Computed values

Within WC, La2N [P-3m1] is found to have an enthalpy of formation of -0.93 eV/atom.

Sr3Mg2Cu2As4 [P-3m1] was studied in HSE06 hybrid DFT, where its enthalpy of formation equals -1.02 eV/atom.

Fe5Ni [P4/mmm] was studied in r2SCAN meta-GGA (remark: not the ground state), where its net magnetic moment μ equals 2.41 Bohr magnetons per atom.

Within WC, Ag2Cu [P4/nmm] (remark: without LO-TO splitting) is found to have a highest-frequency Γ mode without LO–TO splitting of 221 cm^-1.

Ti2HfC3 [Immm] was studied in r2SCAN meta-GGA, where its electron-phonon resistivity at 300 K equals 15.5 μΩ cm.

Within HSE06 hybrid DFT, InTeS [Cmcm] (at 4.5 GPa) is found to have a lowest optical phonon frequency at Γ (imaginary shown as negative) of 24.88 cm^-1.

SiO2 [P21/c] (+0.75% biaxial strain in the (100) plane) was studied in r2SCAN meta-GGA, where its lowest optical phonon frequency at Γ (imaginary shown as negative) equals 24.43 cm^-1, its mean high-frequency relative permittivity equals 2.163 and its direction-averaged n(0) equals 1.471. Experimentally, unstrained SiO2 (amorphous) has an electronic permittivity of 2.25. Experimentally, unstrained SiO2 (phase not stated) has a refractive index of 1.55 (average index).

Within PET-MAD-S 1.6 (machine-learned potential), Sc2P [P4/nmm] is found to have a mean atomic volume of 18.3 Å³ per atom.

Within GGA-PBEsol, La2EuCaMg2 [I4/mmm] is found to have a mean atomic volume of 33.0 Å³ per atom.

MgZnSSe [R3m] was studied in HSE06 hybrid DFT, where its calculated direct band gap equals 3.047 eV.

titanium monoselenide [P6_3/mmc] was studied in HSE06 hybrid DFT, where its calculated energy band gap equals 0.00 eV.

TlCdRhCl6 [P312] was studied in r²SCANh, where its calculated direct band gap equals 3.073 eV.

Within HSE06 hybrid DFT, Ag2MgGeTe4 [I-42m] (fixed K2MgGeTe4 cell) is found to have a calculated direct band gap of 0.750 eV.

Within MACE-MPA-0 (machine-learned potential), Y2PSb [P4/mmm] is found to have an enthalpy of formation of -1.29 eV/atom.

FePd2Pt [Fmmm] was studied in HSE06 hybrid DFT, where its net magnetic moment μ equals 1.09 Bohr magnetons per atom.

Within MS0, CdZn3STe3 [R3m] is found to have a mean atomic volume of 27.6 Å³ per atom.